Within PBEsol, In$_5$Sb$_3$S (No. 193) is found to have an energy of formation of -0.06 eV/atom.

Within PET-MAD-S 1.6 (machine-learned potential), W$_5$Te$_8$ (No. 12) is found to have an energy of formation of 0.08 eV/atom.